{"compound": "ordered In0.5GaAl0.5Se3", "space_group": "No. 146", "system": "-3% uniaxial strain along [0001]", "method": "PW91", "remark": "doubtful: the k-mesh, or the interpolation on it, may be too coarse", "D(E) averaged from about 0.2 eV below to about 0.2 eV above EF [states/eV per atom]": 0.013}
{"compound": "Ta2Br", "space_group": "No. 12", "system": "on the lattice of Ta2Cl", "method": "r2SCAN+SOC", "D(E) averaged from about 0.2 eV below to about 0.2 eV above EF [states/eV per atom]": 0.665, "⟨vF⟩ [10⁵ m/s]": 4.027}
{"compound": "Co3NiSi4", "space_group": "No. 146", "system": "-1.5% biaxial strain in the (0001) plane", "method": "r2SCAN", "D(E) averaged from about 0.2 eV below to about 0.2 eV above EF [states/eV per atom]": 0.392}
{"compound": "TiSnS2Se2", "system": "freestanding sheet", "method": "PBE", "D(E) averaged from about 0.2 eV below to about 0.2 eV above EF [states/eV per atom]": 0.158}
{"compound": "LaTiO2Se", "space_group": "No. 123", "system": "on the lattice of LaTiO2S", "method": "WC", "D(E) averaged from about 0.2 eV below to about 0.2 eV above EF [states/eV per atom]": 0.367}
{"compound": "YNbSe2Te2", "space_group": "No. 187", "system": "on the lattice of InNbSe2Te2", "method": "SCAN", "D(E) averaged from about 0.2 eV below to about 0.2 eV above EF [states/eV per atom]": 1.024}
{"compound": "NbAg2", "space_group": "No. 139", "system": "at 9 GPa", "method": "LDA", "D(E) averaged from about 0.2 eV below to about 0.2 eV above EF [states/eV per atom]": 0.650, "⟨vF⟩ [10⁵ m/s]": 5.787}
{"compound": "Zr5C2N3", "space_group": "No. 12", "system": "+5.4% shear strain between [010] and [100]", "method": "WC", "D(E) averaged from about 0.2 eV below to about 0.2 eV above EF [states/eV per atom]": 0.250}
{"compound": "TiMoC2", "space_group": "No. 25", "method": "r2SCAN", "D(E) averaged from about 0.2 eV below to about 0.2 eV above EF [states/eV per atom]": 0.749, "⟨vF⟩ [10⁵ m/s]": 2.758}
{"compound": "TaMo3", "space_group": "No. 223", "method": "revPBE", "D(E) averaged from about 0.2 eV below to about 0.2 eV above EF [states/eV per atom]": 0.901}
{"compound": "Sr2MgReO6", "space_group": "Fm-3m", "system": "+2.25% shear strain between [001] and [110]", "method": "PBE", "D(E) averaged from about 0.2 eV below to about 0.2 eV above EF [states/eV per atom]": 0.368, "degree of spin polarisation around EF [%]": 75.54, "largest on-site spin moment [μB]": 0.422, "energy relative to the unstrained structure [meV atom⁻¹]": 1.578, "τ_shear [GPa]": 1.759}
{"compound": "cubic Laves phase NaPt2", "system": "at 2.5 GPa", "method": "LDA+SOC", "D(E) averaged from about 0.2 eV below to about 0.2 eV above EF [states/eV per atom]": 0.444}
{"compound": "LiMgIn2", "space_group": "No. 216", "system": "at 3 GPa", "method": "optB88-vdW", "D(E) averaged from about 0.2 eV below to about 0.2 eV above EF [states/eV per atom]": 0.479, "⟨vF⟩ [10⁵ m/s]": 9.552}
{"compound": "ZrTaSi2", "space_group": "No. 65", "method": "PBE", "remark": "doubtful", "D(E) averaged from about 0.2 eV below to about 0.2 eV above EF [states/eV per atom]": 0.471}
{"compound": "TiNbGe2Si2", "space_group": "F222", "method": "PBEsol", "D(E) averaged from about 0.2 eV below to about 0.2 eV above EF [states/eV per atom]": 0.276}
{"compound": "Ir2Pd", "space_group": "I4/mmm", "system": "-4.5% uniaxial strain along [001], other dimensions held", "method": "SCAN", "D(E) averaged from about 0.2 eV below to about 0.2 eV above EF [states/eV per atom]": 0.960, "energy relative to the unstrained structure [meV atom⁻¹]": 42.03, "stress along the uniaxial loading direction (positive for tension) [GPa]": -22.96}